## low-density a-InGaZnO4 (ρ = 5.53 g/cm³), In atom (bonded to 6 O at 2.11 to 2.24 Å), defect-free, quenched sample 8
r2SCAN with semicore states results
remark: such values missed their lab check, which had only other elements; a learned potential made the glass
indium-115 quadrupolar coupling C_Q: 160 MHz